{"compound": "Cu6PbO8", "space_group": "Fm-3m", "system": "at 6 GPa", "method": "revTPSS", "density of states within about 0.4 eV of the Fermi level [states/eV per atom]": 0.413}
{"compound": "Ta-V-Cr-Fe compound Ta₄V₃CrFe₄", "space_group": "P2/m", "method": "HSE06", "density of states within about 0.4 eV of the Fermi level [states/eV per atom]": 0.586}
{"compound": "Ta-Cr-Os-Ru compound Ta₆CrOsRu₄", "space_group": "Immm", "system": "P = 6 GPa", "method": "r2SCAN+SOC", "density of states within about 0.4 eV of the Fermi level [states/eV per atom]": 0.797}
{"compound": "Fe-Ir compound FeIr₃", "space_group": "Pm-3m", "system": "+1.5% (111) biaxial strain", "method": "r2SCAN", "density of states within about 0.4 eV of the Fermi level [states/eV per atom]": 0.926, "largest spin moment on one atom [μB]": 3.158}
{"compound": "Hf-Mn-Al compound Hf₂Mn₄Al₃", "space_group": "P-3m1", "system": "NSP calculation", "method": "PBEsol+SOC", "density of states within about 0.4 eV of the Fermi level [states/eV per atom]": 1.245, "energy relative to the ferromagnetic start [meV per Mn atom]": 82.88}
{"compound": "GaAlCuCo₂Ti", "space_group": "Pmm2", "system": "Pmm2 ordering, 50% unlike pairs", "method": "revTPSS", "density of states within about 0.4 eV of the Fermi level [states/eV per atom]": 0.584}
{"compound": "AlIn₅N₃Sb₃", "space_group": "Amm2", "method": "r2SCAN", "density of states within about 0.4 eV of the Fermi level [states/eV per atom]": 0.276}
{"compound": "zirconium cobalt nickel silicide Zr₄Co₃NiSi₄", "space_group": "I-42m", "system": "+1.5% (001) biaxial strain", "method": "SCAN+rVV10", "density of states within about 0.4 eV of the Fermi level [states/eV per atom]": 0.617, "spin polarisation near the Fermi level [%]": -65.72, "largest spin moment on one atom [μB]": 0.966}
{"compound": "tantalum molybdenum telluride Ta₄MoTe₁₀", "space_group": "R3m", "method": "r2SCAN", "density of states within about 0.4 eV of the Fermi level [states/eV per atom]": 0.550}
{"compound": "MgCdY6Zn4", "space_group": "P4/mmm", "method": "r2SCAN", "density of states within about 0.4 eV of the Fermi level [states/eV per atom]": 0.780, "shear modulus (Hill average) [GPa]": 32.78, "Young's modulus (Hill average) [GPa]": 82.96, "elastic constant C11 [GPa]": 92.26, "elastic constant C12 [GPa]": 38.38, "elastic constant C13 [GPa]": 48.74}
{"compound": "MnBPb", "space_group": "P2₁/m", "system": "↑↓↑↓ spin order", "method": "HSE12s", "density of states within about 0.4 eV of the Fermi level [states/eV per atom]": 0.342, "largest spin moment on one atom [μB]": 3.661}
{"compound": "sodium copper nickel selenide NaCuNiSe₂", "space_group": "Cm", "method": "PBEsol", "density of states within about 0.4 eV of the Fermi level [states/eV per atom]": 0.753}
{"compound": "lanthanum nickel antimonide La₂NiSb", "space_group": "Pnma", "system": "[001] axis strained uniaxially by +2%", "method": "LDA", "density of states within about 0.4 eV of the Fermi level [states/eV per atom]": 0.828}
{"compound": "tin gallium nitride Sn₈GaN₄", "space_group": "I4/m", "method": "PBEsol", "density of states within about 0.4 eV of the Fermi level [states/eV per atom]": 0.329}
{"compound": "strontium nickel tantalum oxide Sr₂NiTaO₆", "space_group": "Fm-3m", "system": "NSP calculation", "method": "r2SCAN", "density of states within about 0.4 eV of the Fermi level [states/eV per atom]": 0.297, "energy relative to the ferromagnetic start [meV per Ni atom]": 421.6}
{"compound": "Sn₂N₃O₁₀", "space_group": "Cm", "method": "PBEsol", "density of states within about 0.4 eV of the Fermi level [states/eV per atom]": 0.228}